First-principles data

ReSSe [P-3m1], -1% biaxial strain in the (0001) plane
functional: PBE+D3(BJ)
lattice constant a: 3.125 Å
lattice constant c: 12.59 Å
density: 9.276 g/cm³
mean distance to the nearest neighbour: 2.433 Å
shortest distance from Se to its first shell of neighbours: 2.587 Å
longest distance from Se to its first shell of neighbours: 2.587 Å

ordered Al0.25Ga0.75N [P3m1], -0.75% uniaxial strain along [11-20]
functional: PBEsol
lattice constant a: 3.164 Å
lattice constant c: 10.30 Å
density: 5.461 g/cm³
mean distance to the nearest neighbour: 1.922 Å
shortest distance from Ga to its first shell of neighbours: 1.933 Å
longest distance from Ga to its first shell of neighbours: 1.959 Å

Ti2PbBaO6 [Pmm2], -1.5% biaxial strain in the (100) plane
functional: PBE
lattice constant a: 3.941 Å
lattice constant b: 7.668 Å
lattice constant c: 4.538 Å
density: 6.494 g/cm³
mean distance to the nearest neighbour: 2.022 Å
shortest distance from Ti to its first shell of neighbours: 1.762 Å

HgZnSe2 [P3m1]
functional: PBEsol
lattice constant a: 4.139 Å
lattice constant c: 6.871 Å
density: 6.905 g/cm³
mean distance to the nearest neighbour: 2.499 Å

In2GeSiO7 [Cm], +1.2% biaxial strain in the (010) plane
functional: PBE
lattice constant a: 6.802 Å
lattice constant b: 8.746 Å
lattice constant c: 4.947 Å
density: 5.114 g/cm³
mean distance to the nearest neighbour: 1.778 Å
shortest distance from O to its first shell of neighbours: 1.627 Å

SnTiBa2O6 [Amm2], +2.4% uniaxial strain along [001]
functional: PBEsol
lattice constant a: 8.003 Å
lattice constant b: 5.785 Å
lattice constant c: 5.955 Å
density: 6.472 g/cm³
mean distance to the nearest neighbour: 2.125 Å
shortest distance from O to its first shell of neighbours: 1.839 Å

GST225 [Cm], +1.2% biaxial strain in the (100) plane
functional: r2SCAN
lattice constant a: 13.68 Å
lattice constant b: 6.156 Å
lattice constant c: 9.705 Å
density: 5.848 g/cm³
mean distance to the nearest neighbour: 2.813 Å
shortest distance from Te to its first shell of neighbours: 2.702 Å
experiment: unstrained Ge2Sb2Te5 (trigonal, P-3m1): density = 6.35 g/cm³ (single crystal, X-ray density)

SnSi11 [P3m1], -1.5% biaxial strain in the (0001) plane
functional: r2SCAN
lattice constant a: 3.832 Å
lattice constant c: 19.47 Å
density: 2.868 g/cm³
mean distance to the nearest neighbour: 2.359 Å
shortest distance from Si to its first shell of neighbours: 2.340 Å
longest distance from Si to its first shell of neighbours: 2.585 Å